{"formula": "hexagonal Sc3Zr", "sg": "P-6m2", "case": "(11-20) face, 8.1 Å slab", "xc": "DFT (LDA)", "work function Φ [eV]": 3.23}
{"formula": "orthorhombic HfTi5In6", "sg": "Immm", "case": "(0 0 1) face, 12.6 Å slab", "xc": "hybrid DFT (HSE06)", "calculated bandgap energy [eV]": 0.00}
{"formula": "monoclinic In7GaSe5S3", "sg": "Pm", "case": "two-dimensional crystal, number of layers: 1", "xc": "PBEsol+D3(BJ)", "remark": "doubtful", "EA [eV]": 4.20}
{"formula": "tetragonal LaRu2GeP", "sg": "I4mm", "case": "(1 0 0) face, 6.2 Å slab", "xc": "DFT (LDA)", "remark": "doubtful: it includes the strain energy of another functional's geometry", "surface formation energy [J m-2]": 2.08}
{"formula": "zinc-blende CdSe", "sg": "F-43m", "xc": "r2SCAN+D3(BJ)-ATM", "orientationally averaged effective hole mass (harmonic average) [m_0]": 0.233, "observed": "CdSe (P63mc): hole mass = 0.6 m_e"}
{"formula": "monoclinic Si4C", "sg": "C2", "case": "N substitutional on C, substitution level 1/8", "xc": "TASK", "calculated largest Eg near the Fermi energy [eV]": 0.876, "calculated gap between the highest occupied and lowest unoccupied levels [eV]": 0.000, "observed": "Si0.8C0.2 (alloy, amorphous): band gap = 2.0 eV (film, plasma-deposited from SiH4 and C2H4)"}
{"formula": "Mg2TaPt3", "sg": "P4/mmm", "case": "(101) surface, 11.1 Å film", "xc": "DFT (LDA)", "remark": "doubtful: it includes the strain energy of another functional's geometry", "surface formation energy [J m-2]": 2.22}
{"formula": "half-Heusler TiRhSb", "case": "Zr substitutional on Ti, substitution level 1/8", "xc": "DFT (r2SCAN)", "a [Å]": 6.131, "average nearest-neighbor distance at the 4-coordinate dopant site [Å]": 2.693, "ΔV/V (per-atom volumes) [%]": 1.281}
{"formula": "hexagonal Mg3BN3", "case": "Se substitutional on B, doped with 25% selenium", "xc": "DFT-PBEsol", "remark": "doubtful", "total spin moment per cell [Bohr magnetons]": 0.101, "maximum atom-resolved spin moment [Bohr magnetons]": 0.023}
{"formula": "chalcopyrite ZnSnAs2", "case": "Pd substitutional on Sn, substitution level 1/8", "xc": "DFT (r2SCAN)", "a [Å]": 5.870, "length of lattice vector c [Å]": 11.52, "average nearest-neighbor distance at the 4-coordinate dopant site [Å]": 2.437, "ΔV/V (per-atom volumes) [%]": -1.923}
{"formula": "YRhPdIn", "sg": "F-43m", "xc": "BLYP", "DOS near EF (about ±0.2 eV) [states/eV per atom]": 0.683, "mean carrier speed at the Fermi energy [10⁵ m/s]": 4.836}
{"formula": "tetragonal Mg2RhAu", "sg": "P4/mmm", "case": "neutral Rh vacancy, cell size N_atoms = 32", "xc": "r2SCAN+SOC", "DOS near EF (about ±0.4 eV) [states/eV per atom]": 0.289}